bare Ru(0001) versus 4H-SiC(0001), with one H on each top Si atom, initial uptake of bis(ethylcyclopentadienyl)ruthenium with no inhibitor, precursor partial pressure 10 Pa by transition-state theory on r2SCAN+rVV10 (no better than guessing on published processes) (remark: this method missed its lab check on sticking probabilities; first steps on ideal surfaces, not a film's selectivity; this approach missed its lab check on selectivity; uptake on H-terminated SiC is rough; uptake on Ru(0001) may be too high) => log10 of the uptake rate on Ru(0001) over that on H-terminated SiC (150 °C) 38.4, log10 of the uptake rate on Ru(0001) over that on H-terminated SiC (250 °C) 31.9, log10 of the uptake rate on Ru(0001) over that on H-terminated SiC (350 °C) 27.5